## FePdNi (space group P-6m2)
AM05+SOC results
electronic density of states near the Fermi level (within about 0.2 eV): 0.837 states/eV per atom
maximum atom-resolved spin moment: 2.872 μ_B
magnitude of the largest atomic orbital magnetic moment: 0.064 μ_B

## Mn3Fe4Co (space group P2/m)
BEEF-vdW results
remark: doubtful: it includes the strain energy of another functional's geometry
formation energy per atom: 0.11 eV per atom